Q: What does r2SCAN give for Sr2LaWO6 (C2/m) ((001)-plane biaxial strain: +0.5%)?
A: The largest W–ligand distance in the first coordination shell is 1.980 Å and the relative change in the (001) interplanar spacing is -0.527 %.

Task: estimate the TM result for FeCo2Ge (P4/mmm) (+0.8% biaxial strain in the (001) plane).
Answer: DOS within ~0.2 eV of E_F 0.454 states/eV per atom, average Fermi velocity 3.859 10⁵ m/s, spin polarization P close to the Fermi level -15.26 % and largest local spin magnetic moment μ_spin 2.808 Bohr magnetons

Task: estimate the GAM result for Zr2IrNi (Amm2) (lattice parameters set to Zr2CoNi values).
Answer: DOS within ~0.2 eV of E_F 0.809 states/eV per atom and average Fermi velocity 2.796 10⁵ m/s

Q: What does PBEsol give for BaAl2Ga2O7 (P63/m) (at 3 gigapascals)?
A: The CBM effective mass is 0.36 m_e.

Q: What does r²SCAN-L give for AgBiSiSe4 (I-4)?
A: The CBM effective mass is 0.53 m_e.

Q: What does AK13 give for Cd5OTe4 (I-4m2) (at 0.5 gigapascals)?
A: The direction-averaged hole mass m_h (harmonic mean) is 1.196 m_e.

Q: What does r2SCAN give for Cs2RhCl5 (P4/mmm)?
A: The volume per atom is 33.2 Å^3/atom.

Task: estimate the PET-OMAD-S (machine-learned potential) result for In3As2Sb (Immm) ((001)-plane biaxial strain: +3%).
Answer: E(ε) − E(0) 9.988 meV per atom and average in-plane stress (tensile positive) 2.148 GPa

Q: What does PBE0 give for BeZnHg3Te5 (Pm) ((001)-plane biaxial strain: -3%)?
A: The computed bandgap is 1.33 eV.

Task: estimate the PBEsol result for Lu3Cu3SeS5 (P31m).
Answer: CBM effective mass 0.64 m_e

Q: What does r2SCAN give for HfTi2Cr2N5 (R3m) (R3m order with 10% unlike pairs) (remark: not the ground state; doubtful)?
A: The volume per atom is 9.7 Å^3/atom.

Q: What does PET-MAD-S 1.6 (machine-learned potential) give for Pd2Ge (P63/mmc) (remark: doubtful: the cell is unstable against strain in DFT)?
A: The elastic stiffness constant C11 is 191.1 GPa, the elastic stiffness constant C12 is 215.5 GPa, the elastic stiffness constant C13 is 121.2 GPa, the elastic stiffness constant C33 is 210.8 GPa and the elastic stiffness constant C44 is 33.69 GPa.

Q: What does r²SCAN+D3(BJ) give for C10Br8N2 (P21/c) (at 2 gigapascals)?
A: The CBM effective mass is 1.81 m_e.

Q: What does GAM give for CdHg3S2TeSe (Imm2) (ordered Imm2 structure with 100% unlike-atom pairs) (remark: doubtful: it includes the strain energy of another functional's geometry)?
A: The ΔE_f is -0.08 eV per atom.

Task: estimate the HSE06 result for Os2Sb2TeS (P-1) (ε_[010] = -2.4%, uniaxial).
Answer: computed bandgap 1.31 eV

Q: What does PET-OMat-S (machine-learned potential) give for ScCuAl4Ge2 (R-3m) (remark: without LO-TO splitting)?
A: The highest Γ-point phonon frequency is 300 cm-1.

Task: estimate the SevenNet-l3i5 (machine-learned potential) result for Ta5Cr4 (I4/mmm) ((110)-plane biaxial strain: -1%).
Answer: volume per atom 15.3 Å^3/atom

Q: What does DD-r²SCANH give for alpha-cristobalite SiO2 (P41212)?
A: The computed bandgap is 10.50 eV.
Measurements on SiO2 (quartz, P3121) find a band gap of 9.0 eV (approximate).

Q: What does MACE-MPA-0 (machine-learned potential) give for O'3-NaNiO2 (C2/m) (+1.5% biaxial strain in the (001) plane, other dimensions held)?
A: The E(ε) − E(0) is 4.888 meV per atom and the average in-plane stress (tensile positive) is 4.911 GPa.

Q: What does EAM (force field) give for Ti6Co5Ni (Immm) (remark: without LO-TO splitting)?
A: The highest Γ-point phonon frequency is 302 cm-1.

Q: What does PBEsol give for tausonite (SrTiO3) ((111)-plane biaxial strain: -2.4%)?
A: The direction-averaged optical dielectric constant is 6.283, the orientationally averaged refractive index in the long-wavelength limit is 2.506 and the birefringence (n_e − n_o) is 0.024.
As measured, unstrained SrTiO3 (Pm-3m) has an electronic permittivity of 6.1 (refractive index squared) and a refractive index of 2.409 (single crystal, at 589 nm). As measured, unstrained SrTiO3 (phase not stated) has a size of the birefringence of 0.0024 (single crystal, fully 18O-substituted, approximate low-temperature maximum, under 1.40 kV/cm along [110], rotating analyzer).

Q: What does r2SCAN give for ScWMo4 (C2/m)?
A: The lattice parameter a is 10.19 Å, the lattice parameter b is 3.176 Å, the c is 6.382 Å, the mass density is 10.39 g/cm^3, the average nearest-neighbour interatomic distance is 2.715 Å and the conventional-cell β is 108.4 °.

Task: estimate the r2SCAN result for HfV3O6 (R-3) ((0001)-plane biaxial strain: -0.8%).
Answer: E(ε) − E(0) 1.530 meV per atom and average in-plane stress (tensile positive) -2.292 GPa

Q: What does LDA (VWN) give for BaYPdNiO5 (P4mm)?
A: The DOS within ~0.2 eV of E_F is 0.289 states/eV per atom.

Q: What does HSE06 give for MnCoGe (P63/mmc) ([11-20] axis strained by -2.25%, remaining dimensions unchanged)?
A: The computed bandgap is 0.00 eV.

Q: What does PBEsol give for PdIrSi2 (P4mm)?
A: The lowest zone-center optical phonon frequency (negative if imaginary) is 124.2 cm-1, the reflectance at 589 nm is 46.30 %, the refractive index n (λ = 589 nm) is 3.969, the absorption index k at 589 nm is 2.208, the refractive index n (λ = 193 nm) is 2.154 and the absorption index k at 193 nm is 2.225.

Q: What does HSE06 give for TiRu6Si5 (Cmmm)?
A: The ΔE_f is -0.94 eV per atom.

Task: estimate the HSE06 result for CaRhAs (P213) (at 6 gigapascals).
Answer: DOS within ~0.4 eV of E_F 0.215 states/eV per atom

Q: What does LDA give for Sc4AuNi2Zn (R-3m)?
A: The DOS within ~0.2 eV of E_F is 0.797 states/eV per atom.

Q: What does r2SCAN give for Hf3Ga3Al2 (Pmmm)?
A: The volume per atom is 17.6 Å^3/atom.

Task: estimate the GW (G0W0 from r²SCAN) result for Ge5S2SeTe2 (I4mm) (remark: doubtful).
Answer: photon energy at which the absorption coefficient reaches 10 μm⁻¹ 0.912 eV

Task: estimate the PET-OMat-S (machine-learned potential) result for Co5NiSn6 (Cmmm).
Answer: G_VRH 12.46 GPa, E_VRH 36.05 GPa, Poisson's ratio (Hill) 0.446, isotropic aggregate V_P 3.699 km s⁻¹, isotropic aggregate V_S 1.153 km s⁻¹ and Debye characteristic temperature from elastic data 156.1 K